Computed values

Q: What does PBEsol give for a periodic (110) heterostructure of alternating B1-phase MgO and ZnO layers (alternating 1 and 1 cation layers, zero stress, space group P4/mmm, pseudocubic axes with a ≤ b) (remark: the same calculation in r2SCAN+rVV10 missed its lab check)?
A: The frequency of the a-polarised soft phonon is 183 1/cm, the ω_soft (E ∥ b) is 183 1/cm, the soft-mode frequency along the c axis is 247 1/cm, the ratio of the soft-mode dielectric strength to the ionic permittivity along a is 0.21, the soft-mode fraction of the ionic dielectric constant along b is 0.21 and the soft-mode fraction of the ionic dielectric constant along c is 0.55.

Task: estimate the PBEsol result for rutile TiO2 with 1 Bi for Ti and 1 F for O in 16 formula units (lowest arrangement found, stress-free, space group P1, the ideal rutile cell's axes a ≤ b) (remark: the same calculation in r2SCAN+rVV10 missed its lab check; the rutile cell can't hold a distortion that may lower it; functionals disagree on whether it's polar; the cell is polar, so this may be a frozen ferroelectric's response; undoped rutile TiO2 comes out much too soft).
Answer: frequency of the a-polarised soft phonon 62 1/cm, ω_soft (E ∥ b) 62 1/cm, soft-mode frequency along the c axis 42 1/cm, ratio of the soft-mode dielectric strength to the ionic permittivity along a 0.58, soft-mode fraction of the ionic dielectric constant along b 0.56 and soft-mode fraction of the ionic dielectric constant along c 0.69

Task: estimate the LDA result for perovskite-type BaTiO3 in which lanthanum replaces 6 of the barium atoms and aluminum replaces 6 of the titanium atoms in 8 formula units (one quasi-random cell, stress-free, space group Ama2, pseudocubic axes a ≤ b ≤ c) (remark: the same calculation in r2SCAN+rVV10 missed its lab check).
Answer: frequency of the a-polarised soft phonon 168 1/cm, ω_soft (E ∥ b) 173 1/cm, soft-mode frequency along the c axis 173 1/cm, ratio of the soft-mode dielectric strength to the ionic permittivity along a 0.45, soft-mode fraction of the ionic dielectric constant along b 0.24 and soft-mode fraction of the ionic dielectric constant along c 0.24

Q: What does r2SCAN+rVV10 give for Zr-substituted SrZrO3 perovskite (1 Zr replacing Sr, 1 Sr vacancy, 8-f.u. cell) (lowest-total-energy arrangement found, relaxed lattice and positions, Pmm2, c ≥ b ≥ a in pseudocubic axes) (remark: this method missed its lab check; the cell is polar, so this may be a frozen ferroelectric's response)?
A: The frequency of the a-polarised soft phonon is 48 1/cm, the ω_soft (E ∥ b) is 79 1/cm, the soft-mode frequency along the c axis is 200 1/cm, the ratio of the soft-mode dielectric strength to the ionic permittivity along a is 0.41, the soft-mode fraction of the ionic dielectric constant along b is 0.13 and the soft-mode fraction of the ionic dielectric constant along c is 0.22.

Q: What does LDA give for perovskite BaZrO3 with 1 Mg for Zr and 1 W for Zr in 8 formula units (lowest arrangement found, stress-free, space group C2/m, pseudocubic axes a ≤ b ≤ c) (remark: the same calculation in r2SCAN+rVV10 missed its lab check)?
A: The frequency of the a-polarised soft phonon is 74 1/cm, the ω_soft (E ∥ b) is 74 1/cm, the soft-mode frequency along the c axis is 119 1/cm, the ratio of the soft-mode dielectric strength to the ionic permittivity along a is 0.26, the soft-mode fraction of the ionic dielectric constant along b is 0.26 and the soft-mode fraction of the ionic dielectric constant along c is 0.27.

Task: estimate the LDA result for a TiO2/SiO2 superlattice (anatase structure, (100) orientation) (3 and 1 cation planes in turn, stress-free, space group Pmma, the ideal anatase cell's axes) (remark: the same calculation in r2SCAN+rVV10 missed its lab check).
Answer: frequency of the a-polarised soft phonon 243 1/cm, ω_soft (E ∥ b) 263 1/cm, soft-mode frequency along the c axis 191 1/cm, ratio of the soft-mode dielectric strength to the ionic permittivity along a 0.21, soft-mode fraction of the ionic dielectric constant along b 0.35 and soft-mode fraction of the ionic dielectric constant along c 0.10

Q: What does LDA give for rock-salt BaO with 2 Mg for Ba in 16 formula units (one quasi-random cell, stress-free, space group Cm, pseudocubic axes a ≤ b ≤ c) (remark: the same calculation in r2SCAN+rVV10 missed its lab check; the cell is polar, so this may be a frozen ferroelectric's response)?
A: The frequency of the a-polarised soft phonon is 130 1/cm, the ω_soft (E ∥ b) is 130 1/cm, the soft-mode frequency along the c axis is 109 1/cm, the ratio of the soft-mode dielectric strength to the ionic permittivity along a is 0.10, the soft-mode fraction of the ionic dielectric constant along b is 0.10 and the soft-mode fraction of the ionic dielectric constant along c is 0.10.

Q: What does PBEsol give for perovskite BaTiO3 with 1 Mg for Ti and 1 W for Ti in 8 formula units (lowest arrangement found, stress-free, space group Cm, pseudocubic axes a ≤ b ≤ c) (remark: the same calculation in r2SCAN+rVV10 missed its lab check; the cell is polar, so this may be a frozen ferroelectric's response)?
A: The frequency of the a-polarised soft phonon is 85 1/cm, the ω_soft (E ∥ b) is 85 1/cm, the soft-mode frequency along the c axis is 132 1/cm, the ratio of the soft-mode dielectric strength to the ionic permittivity along a is 0.22, the soft-mode fraction of the ionic dielectric constant along b is 0.22 and the soft-mode fraction of the ionic dielectric constant along c is 0.14.

Q: What does PBEsol give for Sr5Ti4O13 in the Ruddlesden-Popper structure with lanthanum on strontium sites and scandium on titanium sites (1 La and 1 Sc in 2 formula units) (lowest-energy arrangement found, stress-free, in P1, axes from the undistorted RP structure with a ≤ b) (remark: the same calculation in r2SCAN+rVV10 missed its lab check; the cell is polar, so this may be a frozen ferroelectric's response)?
A: The frequency of the a-polarised soft phonon is 89 1/cm, the ω_soft (E ∥ b) is 100 1/cm, the soft-mode frequency along the c axis is 286 1/cm, the ratio of the soft-mode dielectric strength to the ionic permittivity along a is 0.15, the soft-mode fraction of the ionic dielectric constant along b is 0.12 and the soft-mode fraction of the ionic dielectric constant along c is 0.22.

Q: What does r2SCAN+rVV10 give for the RP-type layered perovskite Ca4Ti3O10 (P21/c film, (001) orientation, biaxial strain of 0%, a ≤ b along the ideal Ruddlesden-Popper axes) (remark: this method missed its lab check; the Ruddlesden-Popper cell can't hold tilts that may lower it; r2SCAN+rVV10 missed a lab check of how strain shifts anatase's soft mode)?
A: The frequency of the a-polarised soft phonon is 78 1/cm, the ω_soft (E ∥ b) is 78 1/cm, the soft-mode frequency along the c axis is 228 1/cm, the ratio of the soft-mode dielectric strength to the ionic permittivity along a is 0.31, the soft-mode fraction of the ionic dielectric constant along b is 0.31 and the soft-mode fraction of the ionic dielectric constant along c is 0.26.

Task: estimate the r2SCAN+rVV10 result for halite-structure MgO with 2 Sc at Mg sites plus 1 Mg vacancy, 16 formula units per cell (lowest arrangement found, stress-free, space group Fmm2, pseudocubic axes a ≤ b ≤ c) (remark: this method missed its lab check).
Answer: frequency of the a-polarised soft phonon 344 1/cm, ω_soft (E ∥ b) 344 1/cm, soft-mode frequency along the c axis 334 1/cm, ratio of the soft-mode dielectric strength to the ionic permittivity along a 0.11, soft-mode fraction of the ionic dielectric constant along b 0.11 and soft-mode fraction of the ionic dielectric constant along c 0.11

Task: estimate the r2SCAN+rVV10 result for rutile-structured TiO2 with 2 scandium substituted for titanium and 1 missing oxygen atom per 24 formula units (lowest-energy configuration in the search, zero-stress geometry, symmetry P1, a ≤ b along the parent rutile axes) (remark: this method missed its lab check; the cell is polar, so this may be a frozen ferroelectric's response; undoped rutile TiO2 comes out much too soft).
Answer: frequency of the a-polarised soft phonon 32 1/cm, ω_soft (E ∥ b) 32 1/cm, soft-mode frequency along the c axis 62 1/cm, ratio of the soft-mode dielectric strength to the ionic permittivity along a 0.54, soft-mode fraction of the ionic dielectric constant along b 0.49 and soft-mode fraction of the ionic dielectric constant along c 0.11

Task: estimate the LDA result for perovskite-type SrTiO3 in which neodymium replaces 3 of the strontium atoms and aluminum replaces 3 of the titanium atoms in 8 formula units (one special quasirandom structure, stress-free, space group P1, pseudo-cubic axes ordered a ≤ b ≤ c) (remark: the same calculation in r2SCAN+rVV10 missed its lab check; the cell is polar, so this may be a frozen ferroelectric's response; omits the quantum motion that keeps real SrTiO3 non-polar).
Answer: frequency of the a-polarised soft phonon 136 1/cm, ω_soft (E ∥ b) 53 1/cm, soft-mode frequency along the c axis 190 1/cm, ratio of the soft-mode dielectric strength to the ionic permittivity along a 0.25, soft-mode fraction of the ionic dielectric constant along b 0.10 and soft-mode fraction of the ionic dielectric constant along c 0.13

Q: What does PBEsol give for halite-structure MgO with 1 Zr at Mg sites plus 1 Mg vacancy, 16 formula units per cell (lowest-energy configuration found, zero stress, space group I4/mmm, pseudocubic axes with a ≤ b ≤ c) (remark: the same calculation in r2SCAN+rVV10 missed its lab check)?
A: The frequency of the a-polarised soft phonon is 254 1/cm, the ω_soft (E ∥ b) is 254 1/cm, the soft-mode frequency along the c axis is 275 1/cm, the ratio of the soft-mode dielectric strength to the ionic permittivity along a is 0.13, the soft-mode fraction of the ionic dielectric constant along b is 0.13 and the soft-mode fraction of the ionic dielectric constant along c is 0.41.

Q: What does r2SCAN+rVV10 give for perovskite-type BaTiO3 in which magnesium replaces 1 of the titanium atoms and lanthanum replaces 2 of the barium atoms in 8 formula units (most stable configuration found, fully relaxed, monoclinic Cm, pseudocubic a ≤ b ≤ c) (remark: this method missed its lab check; functionals disagree on whether it's polar; the cell is polar, so this may be a frozen ferroelectric's response)?
A: The frequency of the a-polarised soft phonon is 67 1/cm, the ω_soft (E ∥ b) is 156 1/cm, the soft-mode frequency along the c axis is 156 1/cm, the ratio of the soft-mode dielectric strength to the ionic permittivity along a is 0.65, the soft-mode fraction of the ionic dielectric constant along b is 0.20 and the soft-mode fraction of the ionic dielectric constant along c is 0.20.

Q: What does PBEsol give for perovskite SrZrO3 with 1 Ga and 1 Ta both substituting for Zr per 8 formula units (lowest-energy configuration found, zero stress, space group P-1, pseudocubic axes with a ≤ b ≤ c) (remark: the same calculation in r2SCAN+rVV10 missed its lab check)?
A: The frequency of the a-polarised soft phonon is 86 1/cm, the ω_soft (E ∥ b) is 156 1/cm, the soft-mode frequency along the c axis is 139 1/cm, the ratio of the soft-mode dielectric strength to the ionic permittivity along a is 0.10, the soft-mode fraction of the ionic dielectric constant along b is 0.12 and the soft-mode fraction of the ionic dielectric constant along c is 0.18.

Q: What does PBEsol give for perovskite-type BaZrO3 in which hafnium replaces 2 of the zirconium atoms in 8 formula units (one quasi-random cell, stress-free, space group Cmcm, pseudocubic axes a ≤ b ≤ c) (remark: the same calculation in r2SCAN+rVV10 missed its lab check; its symmetry isn't settled)?
A: The frequency of the a-polarised soft phonon is 97 1/cm, the ω_soft (E ∥ b) is 100 1/cm, the soft-mode frequency along the c axis is 100 1/cm, the ratio of the soft-mode dielectric strength to the ionic permittivity along a is 0.17, the soft-mode fraction of the ionic dielectric constant along b is 0.26 and the soft-mode fraction of the ionic dielectric constant along c is 0.26.

Task: estimate the r2SCAN+rVV10 result for La-substituted SrZrO3 perovskite (2 La replacing Sr, 1 Sr vacancy, 8-f.u. cell) (Pm-symmetry configuration, lowest in energy of those found, stress σ = 0, pseudocubic directions with c ≥ b ≥ a) (remark: this method missed its lab check; the cell is polar, so this may be a frozen ferroelectric's response).
Answer: frequency of the a-polarised soft phonon 229 1/cm, ω_soft (E ∥ b) 225 1/cm, soft-mode frequency along the c axis 230 1/cm, ratio of the soft-mode dielectric strength to the ionic permittivity along a 0.15, soft-mode fraction of the ionic dielectric constant along b 0.18 and soft-mode fraction of the ionic dielectric constant along c 0.10

Task: estimate the r2SCAN+rVV10 result for rocksalt CaO with 1 Ca replaced by Sr in a supercell of 16 formula units (Im-3m, σij = 0, pseudocubic apc ≤ bpc ≤ cpc) (remark: this method missed its lab check).
Answer: frequency of the a-polarised soft phonon 272 1/cm, ω_soft (E ∥ b) 272 1/cm, soft-mode frequency along the c axis 272 1/cm, ratio of the soft-mode dielectric strength to the ionic permittivity along a 0.80, soft-mode fraction of the ionic dielectric constant along b 0.80 and soft-mode fraction of the ionic dielectric constant along c 0.80

Task: estimate the r2SCAN+rVV10 result for perovskite BaZrO3 with 2 Y for Zr and 1 O vacancy in 8 formula units (lowest arrangement found, stress-free, space group Pmm2, pseudocubic axes a ≤ b ≤ c) (remark: this method missed its lab check; the cell is polar, so this may be a frozen ferroelectric's response).
Answer: frequency of the a-polarised soft phonon 97 1/cm, ω_soft (E ∥ b) 115 1/cm, soft-mode frequency along the c axis 133 1/cm, ratio of the soft-mode dielectric strength to the ionic permittivity along a 0.23, soft-mode fraction of the ionic dielectric constant along b 0.23 and soft-mode fraction of the ionic dielectric constant along c 0.15

Task: estimate the PBEsol result for rock-salt MgO:Ge with 2 Ge substituting for Mg and 2 Mg vacancies, 16 formula units (lowest-energy configuration found, zero stress, space group P4mm, pseudocubic axes with a ≤ b ≤ c) (remark: the same calculation in r2SCAN+rVV10 missed its lab check; functionals disagree on whether it's polar).
Answer: frequency of the a-polarised soft phonon 128 1/cm, ω_soft (E ∥ b) 315 1/cm, soft-mode frequency along the c axis 315 1/cm, ratio of the soft-mode dielectric strength to the ionic permittivity along a 0.61, soft-mode fraction of the ionic dielectric constant along b 0.11 and soft-mode fraction of the ionic dielectric constant along c 0.11

Task: estimate the LDA result for Ruddlesden-Popper Sr4Ti3O10 with 2 Ti replaced by Sn per 2 formula units (most stable configuration found, zero-stress relaxation, SG P21/c, axes a ≤ b as in the ideal Ruddlesden-Popper cell) (remark: the same calculation in r2SCAN+rVV10 missed its lab check; the Ruddlesden-Popper cell can't hold tilts that may lower it; functionals give different space groups).
Answer: frequency of the a-polarised soft phonon 79 1/cm, ω_soft (E ∥ b) 79 1/cm, soft-mode frequency along the c axis 185 1/cm, ratio of the soft-mode dielectric strength to the ionic permittivity along a 0.10, soft-mode fraction of the ionic dielectric constant along b 0.10 and soft-mode fraction of the ionic dielectric constant along c 0.13

Task: estimate the LDA result for perovskite BaTiO3 with 1 Bi and 1 Na both substituting for Ba per 8 formula units (lowest-energy configuration found, zero stress, space group P4mm, pseudocubic axes with a ≤ b ≤ c) (remark: the same calculation in r2SCAN+rVV10 missed its lab check; functionals give different space groups; the cell is polar, so this may be a frozen ferroelectric's response).
Answer: frequency of the a-polarised soft phonon 50 1/cm, ω_soft (E ∥ b) 50 1/cm, soft-mode frequency along the c axis 176 1/cm, ratio of the soft-mode dielectric strength to the ionic permittivity along a 0.67, soft-mode fraction of the ionic dielectric constant along b 0.67 and soft-mode fraction of the ionic dielectric constant along c 0.24

Task: estimate the PBEsol result for rutile TiO2 with 2 In for Ti and 1 W for Ti in 16 formula units (lowest arrangement found, stress-free, space group P1, the ideal rutile cell's axes a ≤ b) (remark: the same calculation in r2SCAN+rVV10 missed its lab check; the rutile cell can't hold a distortion that may lower it; the cell is polar, so this may be a frozen ferroelectric's response; undoped rutile TiO2 comes out much too soft).
Answer: frequency of the a-polarised soft phonon 76 1/cm, ω_soft (E ∥ b) 76 1/cm, soft-mode frequency along the c axis 61 1/cm, ratio of the soft-mode dielectric strength to the ionic permittivity along a 0.18, soft-mode fraction of the ionic dielectric constant along b 0.15 and soft-mode fraction of the ionic dielectric constant along c 0.18

Q: What does r2SCAN+rVV10 give for perovskite BaZrO3 with 1 Y and 1 Ta both substituting for Zr per 8 formula units (lowest-energy configuration found, zero stress, space group P4/m, pseudocubic axes with a ≤ b ≤ c) (remark: this method missed its lab check)?
A: The frequency of the a-polarised soft phonon is 93 1/cm, the ω_soft (E ∥ b) is 93 1/cm, the soft-mode frequency along the c axis is 113 1/cm, the ratio of the soft-mode dielectric strength to the ionic permittivity along a is 0.27, the soft-mode fraction of the ionic dielectric constant along b is 0.27 and the soft-mode fraction of the ionic dielectric constant along c is 0.13.

Task: estimate the PBEsol result for anatase TiO2 with 3 Sb for Ti and 1 Li for Ti in 16 formula units (lowest arrangement found, stress-free, space group C2, the ideal anatase cell's axes a ≤ b) (remark: the same calculation in r2SCAN+rVV10 missed its lab check).
Answer: frequency of the a-polarised soft phonon 258 1/cm, ω_soft (E ∥ b) 258 1/cm, soft-mode frequency along the c axis 321 1/cm, ratio of the soft-mode dielectric strength to the ionic permittivity along a 0.12, soft-mode fraction of the ionic dielectric constant along b 0.12 and soft-mode fraction of the ionic dielectric constant along c 0.15

Q: What does r2SCAN+rVV10 give for an anatase TiO2 supercell of 16 formula units with 1 Pb substituting for Ti and 2 F for O (most stable ordering identified (P-4m2), optimized at zero stress, undistorted anatase axes labeled so that a ≤ b) (remark: this method missed its lab check)?
A: The frequency of the a-polarised soft phonon is 240 1/cm, the ω_soft (E ∥ b) is 240 1/cm, the soft-mode frequency along the c axis is 308 1/cm, the ratio of the soft-mode dielectric strength to the ionic permittivity along a is 0.22, the soft-mode fraction of the ionic dielectric constant along b is 0.22 and the soft-mode fraction of the ionic dielectric constant along c is 0.43.

Q: What does r2SCAN+rVV10 give for perovskite SrTiO3 with 1 Nd for Sr and 1 Al for Ti in 8 formula units (one quasi-random cell, stress-free, space group P1, pseudocubic axes a ≤ b ≤ c) (remark: this method missed its lab check; the cell is polar, so this may be a frozen ferroelectric's response; omits the quantum motion that keeps real SrTiO3 non-polar)?
A: The frequency of the a-polarised soft phonon is 77 1/cm, the ω_soft (E ∥ b) is 92 1/cm, the soft-mode frequency along the c axis is 68 1/cm, the ratio of the soft-mode dielectric strength to the ionic permittivity along a is 0.49, the soft-mode fraction of the ionic dielectric constant along b is 0.27 and the soft-mode fraction of the ionic dielectric constant along c is 0.10.

Task: estimate the r2SCAN+rVV10 result for perovskite BaTiO3 with 1 Cd for Ba in 8 formula units (stress-free, space group Cm, pseudocubic axes a ≤ b ≤ c) (remark: this method missed its lab check; functionals give different space groups; the cell is polar, so this may be a frozen ferroelectric's response).
Answer: frequency of the a-polarised soft phonon 53 1/cm, ω_soft (E ∥ b) 53 1/cm, soft-mode frequency along the c axis 54 1/cm, ratio of the soft-mode dielectric strength to the ionic permittivity along a 0.11, soft-mode fraction of the ionic dielectric constant along b 0.11 and soft-mode fraction of the ionic dielectric constant along c 0.10

Q: What does LDA give for perovskite-type CaTiO3 in which lead replaces 1 of the calcium atoms in 8 formula units (σ = 0, SG Pm, apc ≤ bpc ≤ cpc) (remark: the same calculation in r2SCAN+rVV10 missed its lab check; the perovskite cell's tilts and polarity may come from its cation order; the cell is polar, so this may be a frozen ferroelectric's response)?
A: The frequency of the a-polarised soft phonon is 85 1/cm, the ω_soft (E ∥ b) is 84 1/cm, the soft-mode frequency along the c axis is 111 1/cm, the ratio of the soft-mode dielectric strength to the ionic permittivity along a is 0.16, the soft-mode fraction of the ionic dielectric constant along b is 0.36 and the soft-mode fraction of the ionic dielectric constant along c is 0.19.